Calculated properties

MnO<sub>10</sub>P<sub>2</sub>V<sub>2</sub> (P2<sub>1</sub>/c) by r2SCAN+U → magnetic moment 0.00 Bohr magnetons per atom
AlFeZr<sub>4</sub> (P4/mcc) by r²SCAN → magnetic moment 0.00 Bohr magnetons per atom
Br<sub>6</sub>NaOsTl (P-31c) by r2SCAN+rVV10 → magnetic moment 0.00 Bohr magnetons per atom
CoIrO<sub>6</sub>Zn (P-31c) by r2SCAN+U → magnetic moment 0.00 Bohr magnetons per atom
Co<sub>3</sub>Hf<sub>2</sub>Sc<sub>2</sub> (R-3m) by r²SCAN → magnetic moment 0.00 Bohr magnetons per atom
GeV<sub>7</sub> (I4/mmm) by r²SCAN → magnetic moment 0.00 Bohr magnetons per atom
Br<sub>3</sub>Ce<sub>3</sub>Ga (Pm-3m) by r2SCAN+rVV10 → magnetic moment 0.00 Bohr magnetons per atom
AsCaIrO<sub>6</sub> (P-31c) by r²SCAN → magnetic moment 0.00 Bohr magnetons per atom